DFT results

Formula, Case, Theory, Remark, ZPE correction to the sublimation energy [kJ mol⁻¹]
sublimation Mg4(OiPr)4(Me)4(s) → Mg4(OiPr)4(Me)4(g), "molecular crystal, sp. gr. P2/c, Z(primitive) = 2", rev-vdW-DF2, this method missed its lab check on differences between like compounds, -3.2